DFT results

alpha-quartz SiO2 in #154, oxygen self-interstitial (O_i), charge state 0, C1 symmetry by RPBE at r²SCAN's lattice => O–O bond length at the defect 1.494 Å